Computed values

Formula & Functional & Remark & Result \\
\hline
pseudomorphic Nb overlayer on single-layer WSe$_{2}$ & PBEsol & the same calculation in r2SCAN+rVV10 missed its lab check on wetting & energy per atom to add monolayer 1 from the unstrained bulk metal (negative if it wets) 2.55 eV; energy per atom to add monolayer 2 from the unstrained bulk metal -0.17 eV; energy per atom to add monolayer 3 from the unstrained bulk metal 0.25 eV; change in surface energy from the first monolayer, against the bulk metal 4.40 J/m² \\
pseudomorphic Al on monolayer MoS2 & r2SCAN+rVV10 & this method missed its lab check on wetting & energy per atom to add monolayer 1 from the unstrained bulk metal (negative if it wets) 1.06 eV; energy per atom to add monolayer 2 from the unstrained bulk metal 0.28 eV; energy per atom to add monolayer 3 from the unstrained bulk metal 0.15 eV; change in surface energy from the first monolayer, against the bulk metal 1.95 J/m²; binding energy per atom of the first monolayer against free atoms (positive if bound) 2.68 eV \\
pseudomorphic Al on bare TiN(100) & r2SCAN+rVV10 & this method missed its lab check on wetting & energy per atom to add monolayer 1 from the unstrained bulk metal (negative if it wets) 0.20 eV; energy per atom to add monolayer 2 from the unstrained bulk metal 0.07 eV; energy per atom to add monolayer 3 from the unstrained bulk metal 0.20 eV; change in surface energy from the first monolayer, against the bulk metal 0.36 J/m²; binding energy per atom of the first monolayer against free atoms (positive if bound) 3.54 eV \\
Pt grown pseudomorphically on the clean (100) surface of cubic TaN & RPBE & the same calculation in r2SCAN+rVV10 missed its lab check on wetting; depends on the slab's thickness, as the crystal is unstable; includes a change of the substrate itself; a soft, vacancy-free slab, unlike the real crystal; the slab's layers can slide, which moves energies by 0.2 eV & energy per atom to add monolayer 1 from the unstrained bulk metal (negative if it wets) -0.18 eV; energy per atom to add monolayer 2 from the unstrained bulk metal 0.67 eV; change in surface energy from the first monolayer, against the bulk metal -0.31 J/m²; binding energy per atom of the first monolayer against free atoms (positive if bound) 5.01 eV \\